{"formula": "amorphous InGaZnO4", "case": "H atom (of a hydroxyl; nearest O at 0.988 and 1.72 Å; its O has Zn at 2.07 Å (which has 5 O), Zn at 2.09 Å (5 O), In at 2.26 Å (7 O)) at interstitial H (charge +1; as a hydroxyl; nearest metals Zn at 2.2 Å, Zn at 2.4 Å, Zn at 2.7 Å, In at 2.7 Å and In at 2.9 Å)", "xc": "DFT-r2SCAN", "remark": "such values missed their lab check, which had only other elements; a learned potential made the glass", "²H quadrupolar coupling constant (C_Q) [MHz]": 0.223, "quadrupolar asymmetry parameter η_Q": 0.04}